double perovskite AgAuCl6Cs2 [I4/mmm], I-for-Cl substitution (next to 1 Ag), 1 in 24 by r²SCAN -> calculated widest DOS gap near the Fermi level E_F 1.980 eV, calculated HOMO-LUMO gap 0.679 eV
barium calcium sulfide (Ba2CaS3) [P-3m1], La-for-Ba substitution, 25% La by DD-r2SCANH -> calculated widest DOS gap near the Fermi level E_F 2.575 eV, calculated HOMO-LUMO gap 0.000 eV
Ge11Si5 [P1], C substituting for Ge (site 1 of 11), 1 in 44 by HSE (remark: doubtful: the cell isn't fully relaxed) -> calculated widest DOS gap near the Fermi level E_F 0.959 eV, calculated HOMO-LUMO gap 0.959 eV
stannite CuInMn2Se4 by GGA-PBEsol -> calculated widest DOS gap near the Fermi level E_F 0.797 eV, calculated HOMO-LUMO gap 0.797 eV
delafossite CuO2Y [R-3m], Ga-for-Cu substitution, 1 in 13 by DFT-LDA -> calculated widest DOS gap near the Fermi level E_F 1.291 eV, calculated HOMO-LUMO gap 1.291 eV; vs observed: undoped CuO2Y (phase not stated): optical gap 3.5 eV
Pb3SSe2 [P-1] by TPSSh -> calculated widest DOS gap near the Fermi level E_F 0.806 eV, calculated HOMO-LUMO gap 0.806 eV
PbCd3S4 [Cm], N substituting for S (next to 3 Cd), 1 in 16 by r²SCAN -> calculated widest DOS gap near the Fermi level E_F 0.694 eV, calculated HOMO-LUMO gap 0.694 eV
Rb2ZnTe2 [Ibam], P substituting for Te, 1 in 12 by HSE -> calculated widest DOS gap near the Fermi level E_F 1.355 eV, calculated HOMO-LUMO gap 1.329 eV, net spin magnetic moment per cell 1 μ_B, maximum atom-resolved spin moment 0.466 μ_B